Computed values

We ran r2SCAN+rVV10 on the (001) surface of Th2CdZnAs2N2 (P2/m) (against: TiO2) and found that its E_vac − E_VBM (semilocal DFT) is 4.12 eV and its electron affinity (semilocal DFT) is 3.26 eV.
When Mn3Si2O(PO4)6 (P-31c) is calculated with r2SCAN+U, the bulk modulus is 74 GPa.
We ran DFT (r2SCAN) on BiAlSn2O8 (Immm) and found that its calculated electronic band gap is 0.61 eV.
When the (001) facet of ZrY2N3 (I4/mmm) is calculated with DFT (r2SCAN), the surface energy is 1.07 J/m^2.
We ran r2SCAN+rVV10 on MgZnGa2Al2Te2Se6 (P2) and found that its formation energy is -0.86 eV per atom.
We ran DFT (r2SCAN) on MgGe(SO4)3 (R3c) and found that its volume is 12.8 Å³/atom.
We ran r2SCAN, without spin-orbit coupling, over all directions on BeSiB2N4 (Pmn21) and found that its conduction-band effective mass is 0.45 m₀.
We ran DFT (r2SCAN) on Zn3Mg2Li (P63/mmc) (face: (0 0 1)) and found that its relative area of the {0001} form in the equilibrium morphology is 4 %.
We ran r2SCAN+rVV10 on ZnBa2O3 (Immm) and found that its density is 6.19 g/cm3, its formation energy ΔE_cp relative to the most competing phases is 123 meV per atom and its E_coh per atom is 4.82 eV per atom.
We ran HSE06+D3 on Cu2KPS4 (I-42m) and found that its magnetic moment is 0.00 μB/atom.
We ran DFT (r2SCAN) on V2TiBC2 (Cmcm) and found that its density is 5.42 g/cm3, its E_coh per atom is 6.68 eV per atom and its total DOS at the Fermi energy is 0.648 per eV per atom.
We ran DFT (r2SCAN) on the (112) surface of TaAl2Ge (I4/mmm) and found that its surface energy is 0.77 J/m^2.